DFT results

Crystal  System  Theory  Pd 3d5/2 core-level binding energy relative to EF (calibrated against one experimental peak) [eV]  XPS chemical shift of Pd 3d5/2 from the substrate component [eV]  Pd 3d5/2 core-level shift excluding final-state screening, relative to the same line of the substrate [eV]  Core-hole screening contribution to the Pd 3d5/2 BE shift relative to the substrate signal [eV]
uncovered (111) face of palladium  surface Pd atom (bonded to 9 Pd, and to O of the adsorbate; 0.1 Å above the adsorbate-free surface's top heavy atom) beside intact adsorbed iPrOH, at a coverage of 0.95/nm²  r2SCAN ΔSCF on r2SCAN+rVV10 geometries  334.94  -0.15  -0.16  0.01